{"compound": "FeMnNi2", "space_group": "P4/mmm, No. 123", "system": "superlattice with 1/1 periodicity", "method": "PBEsol", "remark": "not the ground state", "elastic constant C13 [GPa]": 152.4, "elastic constant C33 [GPa]": 354.0, "elastic constant C44 [GPa]": 148.1, "largest spin moment on one atom [μB]": 2.278, "Poisson's ratio (Hill average)": 0.272, "longitudinal speed of sound in a polycrystal [km/s]": 6.303}